Computed values

We ran HSE12 on a (110) film of Zr3Fe2Rh (about 9 Å thick ({110} on the underlying cubic axes), with Ni for the outermost Fe) and found that its electronic density of states near the Fermi level (within about 0.2 eV) is 0.371 states/eV per atom, its spin polarisation near the Fermi level is 22.38 % and its highest spin magnetic moment among all atomic sites is 2.382 μ_B.
When CaSc₂Pt₃ [P4/mmm, tetragonal] is calculated with GGA-PBEsol, the electronic density of states near the Fermi level (within about 0.2 eV) is 0.541 states/eV per atom.
When the (0001) surface of FeRh4Si2 [R-3m] (6.6 Å film) is calculated with SOGGA, the electronic density of states near the Fermi level (within about 0.2 eV) is 0.828 states/eV per atom, the spin polarisation near the Fermi level is -30.01 % and the highest spin magnetic moment among all atomic sites is 3.030 μ_B.
When Sc₂Pd₄ZnIn [R3̄m, rhombohedral] is calculated with GAM, the electronic density of states near the Fermi level (within about 0.2 eV) is 0.591 states/eV per atom.
We ran r²SCAN on Sc2NiCu6 [C2/m] and found that its electronic density of states near the Fermi level (within about 0.2 eV) is 0.385 states/eV per atom.
When a (101)-oriented surface of Ir₄Cu [I4/m, tetragonal] (t_film = 6.4 Å) is calculated with HSE, the electronic density of states near the Fermi level (within about 0.2 eV) is 0.667 states/eV per atom.
We ran LDA on a (110)-oriented surface of NbNi₂ [Cmcm, orthorhombic] (t_film = 7.7 Å) and found that its electronic density of states near the Fermi level (within about 0.2 eV) is 0.675 states/eV per atom.
We ran r2SCAN-L on CoAgAl₂ [P3̄m1, trigonal] and found that its electronic density of states near the Fermi level (within about 0.2 eV) is 0.424 states/eV per atom, its spin polarisation near the Fermi level is -8.97 % and its highest spin magnetic moment among all atomic sites is 0.935 μ_B.
When a two-dimensional structure of Nb₃Se₂ [I4/mmm, tetragonal] (1L) is calculated with optB88-vdW, the electronic density of states near the Fermi level (within about 0.2 eV) is 0.363 states/eV per atom.
We ran LDA on a (112̄0)-oriented surface of La₃GeS₂ [P3̄m1, trigonal] (t_film = 4.2 Å) (remark: doubtful) and found that its electronic density of states near the Fermi level (within about 0.2 eV) is 0.463 states/eV per atom.
When a (110)-oriented surface of Mg₅Rh₄In [P4/mmm, tetragonal] (t_film = 8.8 Å) is calculated with r²SCAN, the electronic density of states near the Fermi level (within about 0.2 eV) is 0.536 states/eV per atom.
When Pt4AuCu [P4/mmm] is calculated with HSE, the electronic density of states near the Fermi level (within about 0.2 eV) is 0.793 states/eV per atom.
When a thin (100)-oriented layer of ScZrIn (~8 Å thick, outermost In replaced by Ga) is calculated with TASK, the electronic density of states near the Fermi level (within about 0.2 eV) is 0.900 states/eV per atom.
We ran GGA-PBEsol on a (110)-oriented surface of Ta₄Mo₅ [I4/mmm, tetragonal] (t_film = 20.3 Å) and found that its electronic density of states near the Fermi level (within about 0.2 eV) is 0.680 states/eV per atom.
We ran GGA-PBEsol on a thin (100)-oriented layer of MnAl (thickness t ≈ 8 Å (ordered-cell indices)) and found that its electronic density of states near the Fermi level (within about 0.2 eV) is 0.772 states/eV per atom, its spin polarisation near the Fermi level is -37.65 % and its highest spin magnetic moment among all atomic sites is 2.749 μ_B.
We ran r²SCAN on CrRu₂ [P6₃/mmc, hexagonal] and found that its electronic density of states near the Fermi level (within about 0.2 eV) is 0.741 states/eV per atom.
When a (100)-oriented surface of CeOsSi₃ [I4mm, tetragonal] (t_film = 8.3 Å) is calculated with r2SCAN+rVV10, the electronic density of states near the Fermi level (within about 0.2 eV) is 0.922 states/eV per atom.
We ran GGA-PBEsol on a (101)-oriented surface of ScNiAlN [P4/nmm, tetragonal] (t_film = 9.4 Å) and found that its electronic density of states near the Fermi level (within about 0.2 eV) is 0.492 states/eV per atom.
When a (112̄0)-oriented surface of WC-type RuB (t_film = 8.5 Å) is calculated with GGA-PBEsol, the electronic density of states near the Fermi level (within about 0.2 eV) is 0.475 states/eV per atom.
When a (110)-oriented surface of Ir₂Ni₅Ga [Fmmm, orthorhombic] (t_film = 6.3 Å) is calculated with HSE12s, the electronic density of states near the Fermi level (within about 0.2 eV) is 0.298 states/eV per atom, the spin polarisation near the Fermi level is 10.43 % and the highest spin magnetic moment among all atomic sites is 1.336 μ_B.
We ran GGA-PBEsol on TiIrAu [C2/m] and found that its electronic density of states near the Fermi level (within about 0.2 eV) is 0.604 states/eV per atom, its VRH shear modulus G is 68.43 GPa, its VRH Young's modulus is 185.0 GPa, its ν_VRH is 0.351, its aggregate compressional wave velocity V_P is 4.372 km/s and its transverse elastic wave velocity in the polycrystal is 2.093 km/s.
When Ti₂InN [R3m, rhombohedral] is calculated with LDA, the electronic density of states near the Fermi level (within about 0.2 eV) is 0.571 states/eV per atom and the average band velocity magnitude at E_F is 2.663 10⁵ m/s.
When a (100)-oriented surface of Hf₄Ru₃Ir [I4/mmm, tetragonal] (t_film = 4.6 Å) is calculated with r²SCAN, the electronic density of states near the Fermi level (within about 0.2 eV) is 0.574 states/eV per atom.
When a (010)-oriented surface of Si₃C₂Ge [Cm, monoclinic] (t_film = 6.2 Å) is calculated with r²SCAN, the electronic density of states near the Fermi level (within about 0.2 eV) is 0.270 states/eV per atom.